Computed values

- ordered Cd₀.₂Hg₀.₈Te(1 0 0) slab (I4̄m2), thickness t = 9.2 Å: GGA-PBEsol surface energy σ 0.20 J/m^2
- ordered Hf₀.₆Ti₀.₄C(0 1 0) slab (Immm), thickness t = 6.8 Å: GGA-PBEsol density of states within about 0.2 eV of the Fermi energy 0.167 states/eV per atom